According to r2SCAN+rVV10, a neutral vacancy on the Fe sublattice (VFe) in Sr$_2$FeNiO$_6$ [Fm$\bar{3}$m] (supercell size: 40 atoms) (remark: doubtful) has a net spin magnetisation per cell of 17.55 Bohr magnetons.